Calculated properties

RPBE on rescaled r2SCAN geometries predicts that a freestanding 4.96 nm (010) film of TiSi2 (titanium disilicide) (Cmcm, no. 63) (36 atomic layers, both faces Si-terminated and cut 1.99 Å above the next Ti layer, 300 K, current along [100]) (remark: not checked against measurements) has a G_ball/W (ΔEF = -0.2 eV) of 27.1 G₀/nm, a G_ball/W (ΔEF = -0.1 eV) of 25.9 G₀/nm, a G_ball/W (ΔEF = +0.1 eV) of 21.8 G₀/nm and a G_ball/W (ΔEF = +0.2 eV) of 22.1 G₀/nm. RPBE on rescaled r2SCAN geometries predicts that a freestanding 2.93 nm (100) film of TiSi (titanium monosilicide) (Pnma, no. 62) (36 atomic layers, both faces Ti-terminated and cut 0.86 Å above the next Si layer, 300 K, current along [001]) (remark: not checked against measurements) has a ballistic-limit G/W of 7.38 G₀/nm, a ballistic conductance per unit cross-sectional area of 0.193 ×10¹⁵ S/m², a ratio of ballistic conductance per cross-sectional area to that of the bulk of 0.823 and a (σ/τ)/(σ/τ)_bulk at equal constant τ of 0.511. DFT (r2SCAN) predicts that a freestanding 0.65 nm (0001) film of Os (osmium) (P6_3/mmc, no. 194) (3 atomic layers, with 7.7 F atoms/nm² adsorbed in an ordered layer on the top face, 300 K, current along [1-100]) (remark: not checked against measurements) has a ballistic-limit G/W of 9.28 G₀/nm, a ballistic conductance per unit cross-sectional area of 1.11 ×10¹⁵ S/m², a ratio of ballistic conductance per cross-sectional area to that of the bulk of 0.987, a (σ/τ)/(σ/τ)_bulk at equal constant τ of 0.904 and a ballistic conductance ratio G/G_clean (same crystallographic direction) of 0.765. DFT (r2SCAN) predicts that a freestanding 1.83 nm (100) film of ScAl2 (Fd-3m, no. 227) (19 atomic layers, both faces Al-terminated, 300 K, current along the less conductive in-plane <110> axis) (remark: not checked against measurements) has a ballistic-limit G/W of 8.50 G₀/nm, a ballistic conductance per unit cross-sectional area of 0.360 ×10¹⁵ S/m², a ratio of ballistic conductance per cross-sectional area to that of the bulk of 0.663 and a (σ/τ)/(σ/τ)_bulk at equal constant τ of 0.465. PBEsol on rescaled r2SCAN geometries predicts that a free-standing 0.64 nm thick (110) film of AuAl2 (Fm-3m) (3 atomic layers, 300 K, current along [001]) (remark: not checked against measurements) has a ballistic-limit G/W of 6.37 G₀/nm, a ballistic conductance per unit cross-sectional area of 0.776 ×10¹⁵ S/m², a ratio of ballistic conductance per cross-sectional area to that of the bulk of 1.04 and a (σ/τ)/(σ/τ)_bulk at equal constant τ of 0.817. PBEsol + non-self-consistent spin-orbit coupling on rescaled r2SCAN geometries predicts that a freestanding 2.91 nm (110) film of OsSi (osmium monosilicide) (Pm-3m, no. 221) (14 atomic layers, 300 K, current along [001]) (remark: not checked against measurements) has a G_ball/W (ΔEF = -0.2 eV) of 20.4 G₀/nm, a G_ball/W (ΔEF = -0.1 eV) of 19.6 G₀/nm, a G_ball/W (ΔEF = +0.1 eV) of 14.8 G₀/nm and a G_ball/W (ΔEF = +0.2 eV) of 15.5 G₀/nm. DFT (r2SCAN) gives a freestanding 0.68 nm (100) film of HfN (hafnium mononitride) (Fm-3m, no. 225) (3 atomic layers, 300 K, current along [011]) (remark: not checked against measurements) a ballistic-limit G/W of 8.06 G₀/nm, a ballistic conductance per unit cross-sectional area of 0.924 ×10¹⁵ S/m², a ratio of ballistic conductance per cross-sectional area to that of the bulk of 0.801 and a (σ/τ)/(σ/τ)_bulk at equal constant τ of 0.671. PBEsol on rescaled r2SCAN geometries gives a freestanding 1.7 nm (010) film of HfSi2 (hafnium disilicide) (Cmcm, no. 63) (11 atomic layers, both faces Si-terminated and cut 2.10 Å above the next Hf layer, 300 K, current along [001]) (remark: not checked against measurements) a G_ball/W (ΔEF = -0.2 eV) of 13.4 G₀/nm, a G_ball/W (ΔEF = -0.1 eV) of 13.2 G₀/nm, a G_ball/W (ΔEF = +0.1 eV) of 11.0 G₀/nm and a G_ball/W (ΔEF = +0.2 eV) of 10.8 G₀/nm.